When ZrTaNbMo3C6 (Pm) is calculated with WC (remark: doubtful: it includes the strain energy of another functional's geometry), the mixing enthalpy with respect to P2/m ZrTa2Mo3C6 and P2/m ZrNb2Mo3C6 is -0.657 meV per atom.